* TiV<sub>2</sub>Ir (P4<sub>2</sub>/mmc, no. 131): PET-OMat-S (machine-learned potential) shear modulus (VRH average) 81.28 GPa, Young's modulus (Voigt–Reuss–Hill average) 216.2 GPa, elastic constant C<sub>11</sub> 355.1 GPa, elastic constant C<sub>12</sub> 156.4 GPa, elastic constant C<sub>13</sub> 146.2 GPa, elastic constant C<sub>33</sub> 303.4 GPa
* KCaI<sub>2</sub>Br (P1, no. 1): PBEsol shear modulus (VRH average) 4.17 GPa, Young's modulus (Voigt–Reuss–Hill average) 11.36 GPa, ω<sub>max</sub>(Γ) of the simulation cell 202.6 cm^-1, KCaBr<sub>3</sub>–KCaI<sub>3</sub> mixing energy (R-3 endmembers as reference) 5.880 meV atom⁻¹, Poisson's ratio (Hill) 0.364, longitudinal wave velocity of the polycrystalline aggregate 2.405 km s⁻¹